When silicon at an interstitial site in alpha-gallium(III) oxide (space group R-3c) (in the q = +4 charge state) is calculated with r²SCAN, the distance from Si to O (the 6 nearest O) is 1.79 Å, the stretching force constant between Si and O (the 6 nearest O) is 6.0 eV/Å², the distance from Si to Ga (the 2 nearest Ga) is 2.43 Å and the stretching force constant between Si and Ga (the 2 nearest Ga) is 10.4 eV/Å².